DFT-LDA run on Ag3Sn4 (space group C2/m), (001) surface, 5.5 Å film finished: density of electronic states g(E) within roughly 0.2 eV on either side of the Fermi level = 0.536 states/eV per atom
TPSS run on NbV2C (space group Cmcm) finished: density of electronic states g(E) within roughly 0.4 eV on either side of the Fermi level = 0.522 states/eV per atom
GGA-PBEsol run on CrCo5As (space group P4/mmm), Va_As⁰ defect, 28-atom simulation cell (remark: doubtful) finished: density of electronic states g(E) within roughly 0.4 eV on either side of the Fermi level = 1.209 states/eV per atom, electron spin polarization in an energy window around E_F = -40.94 %, net spin magnetization integrated over the cell = 9.963 μB, largest local spin magnetic moment μ_spin = 0.989 μB
SevenNet-0 (machine-learned potential) run on PtNiCuAl (space group Pmmm), Fe_Ni defect, sublattice concentration 1/8 finished: substitution energy = 0.63 eV
HSE run on ZrIr2In (space group I4/mmm), (100) surface, 4.3 Å film finished: calculated E_g = 0.00 eV
r²SCAN run on SrPdPO5 (space group C2/c) (remark: doubtful: a missing or small moment may come from starting with too little spin, or none) finished: density of electronic states g(E) within roughly 0.4 eV on either side of the Fermi level = 0.449 states/eV per atom
TPSS run on SrPt3P (space group C2/m), Ar_i⁰ defect, 30-atom host supercell, chemical potentials taken from the elemental phases (remark: doubtful: it includes the strain energy of another functional's geometry) finished: defect formation enthalpy ΔH_f = 5.01 eV
WC run on Cs4RhO4 (space group I4/m), (100) surface, 4.3 Å film (remark: not the ground state) finished: net magnetization = 0.33 μ_B/atom
PBEsol+D3 run on In2S2Se, Sb_Se defect in a sheet, 11.1% Sb-doped (remark: doubtful: the moment doesn't fit the electron count, so bands are partly filled on this k-mesh) finished: net spin magnetization integrated over the cell = 0.716 μB, largest local spin magnetic moment μ_spin = 0.116 μB
PET-OMat-S (machine-learned potential) run on IrGe (space group Pnma), (100)-oriented surface, 5.6 Å thick layer finished: specific surface energy = 1.96 J/m2
GGA-PBEsol run on cotunnite-type europium(II) chloride, Va_Eu⁰ defect, 24-atom cell, Eu-rich growth conditions finished: defect formation enthalpy ΔH_f = 3.23 eV
HISS run on Ta8Pd (space group I4/mmm) finished: calculated E_g = 0.00 eV
BEEF-vdW run on Ti2Ni (space group I4/mcm), (100)-oriented surface, 11.9 Å thick layer (remark: doubtful: it includes the strain energy of another functional's geometry) finished: specific surface energy = 2.08 J/m2
SOGGA run on Zn2Sn2AsSb3 (space group C2), Bi_Sb defect (site 1 of 2), sublattice concentration 1/12 finished: calculated energy of the lowest unoccupied state relative to the highest occupied state = 0.000 eV
GGA-PBEsol run on zinc metasilicate (space group Ibam), Te_Si defect, sublattice concentration 1/8 finished: substitution energy = 5.79 eV
r²SCAN run on mercury sulfide (space group Cmc21) finished: calculated E_g = 0.00 eV [measured: HgS (α (cinnabar, hexagonal), P3121): band gap = 2.0 eV]